non-crystalline MgSiO$_3$, reaction Mg-O + HCl → Mg-Cl + H-O of one molecule with one Mg-O bond, a 1.88-Å bond chosen so that the product is low in energy, with 4 O on the attacked Mg and 1 Si plus 2 Mg on the leaving O at 118° and 119° to the bond
functional: PBE0-D3(BJ) on r2SCAN+rVV10 geometries
remark: the same calculation in r2SCAN+rVV10 missed its lab check on reaction energies; a learned potential made the glass; other bonds change too; the search is unsure in glasses with a metal; the molecule splits at another bond first; the attacked bond doesn't fully break
reaction energy relative to the gas-phase molecule and the pristine glass (negative = exothermic): -1.73 eV

fluorinated monoclinic HfO2(-111), with 18.3 F per nm², ligand transfer F* + SiHCl(CH3)2 → H* + SiFCl(CH3)2, which hands H to a top Hf atom (originally bonded to 5 F and 3 O), 1.31 nm² cell
functional: HSE06-D3(BJ)//r2SCAN+rVV10
remark: not checked against measurements; the product has a lower form; the starting site has a lower form; the surface is metastable, as it has a lower form
overall reaction energy, separated reactants to separated products: 0.73 eV
desorption energy of the product molecule: 0.60 eV